DFT results

The (2-1-15) face of B2 I12 Mg3 in P-3 was studied in r²SCAN, where its surface energy equals 0.07 J/m². Ba1 O4 Ti2 in P2_1/m was studied in r2SCAN+U, where its energy of formation equals -3.17 eV per atom. Within r²SCAN, Ge1 Mg2 P4 Sn1 in I-4 is found to have a calculated band gap of 1.88 eV. Within r²SCAN, the (010) face of InVO4-III is found to have a surface energy of 0.87 J/m². Cr1 Te4 V1 in Pnma was studied in r2SCAN+rVV10, where its volume equals 26.1 Å³ per atom. F4 O23 Si8 V9 in P-1 was studied in r2SCAN+rVV10, where its energy of formation equals -2.81 eV per atom. As2 Te3 in P2_1/m (no spin) was studied in r2SCAN+rVV10, where its energy of formation equals 0.01 eV per atom. As measured, As2 Te3 (C2/m) has a formation enthalpy of -9 kcal/mol, or -0.0781 eV/atom (298 K). Within r²SCAN, Ca2 Se4 Ti1 in Pbam is found to have an energy of formation of -1.78 eV per atom.